DFT results

The (010) surface of InTeS (Cmcm) (13.8 Å film) was studied in PBEsol, where its ⟨dNN⟩ equals 2.697 Å, its geometric slab thickness excluding atomic radii equals 13.32 Å and its shortest interatomic distance equals 2.541 Å.
The (001) surface of Ba2PdO3 (Immm) (6.6 Å film) was studied in r2SCAN, where its ⟨dNN⟩ equals 2.283 Å, its geometric slab thickness excluding atomic radii equals 4.112 Å and its shortest interatomic distance equals 2.052 Å.
Within r2SCAN, the (11-20) surface of In2Ga3AsSb4 (R3m) (4.4 Å film) is found to have a ⟨dNN⟩ of 2.589 Å, a geometric slab thickness excluding atomic radii of 3.125 Å and a shortest interatomic distance of 2.422 Å.
The (10-11) surface of TiAl (titanium monoaluminide) (R-3m) (10.0 Å film) was studied in r2SCAN, where its ⟨dNN⟩ equals 2.727 Å, its geometric slab thickness excluding atomic radii equals 8.619 Å and its shortest interatomic distance equals 2.658 Å.
Within r2SCAN, the (0001) surface of BaMo3Te3 (P63/m) (11.4 Å film) is found to have a ⟨dNN⟩ of 2.817 Å, a geometric slab thickness excluding atomic radii of 9.520 Å and a shortest interatomic distance of 2.432 Å.
Within PBEsol, a (110) film of Ba2Zn (about 12 Å thick, with Ca for the outermost Ba) is found to have a ⟨dNN⟩ of 3.174 Å, a z_max − z_min of the atomic positions of 8.033 Å and a minimum distance d_min from a substitution site to any atom in the rest of the slab of 3.079 Å.
A (100) film of Mn2ZrGe2 (about 8 Å thick (on the ordered crystal's own axes), with Ti for the outermost Mn) was studied in PBEsol, where its ⟨dNN⟩ equals 2.488 Å, its z_max − z_min of the atomic positions equals 6.334 Å and its minimum distance d_min from a substitution site to any atom in the rest of the slab equals 2.494 Å.
Within r2SCAN, the (100) surface of NiZrP2 (P4/nmm) (3.6 Å film) is found to have a ⟨dNN⟩ of 2.289 Å, a geometric slab thickness excluding atomic radii of 2.270 Å and a shortest interatomic distance of 2.122 Å.